Computed values

Formula, Space group, Method, Result
IrPtIn2, "P4/mmm, No. 123", DFT-r2SCAN, lightness (L*) 75; a* (CIELAB colour) 0.00; colour coordinate b* 0.00; C* 1
Hf2Mn2In, "Cmmm, No. 65", DFT-r2SCAN, site-averaged Mn spin moment (incl. induced contributions) 3.18 Bohr magnetons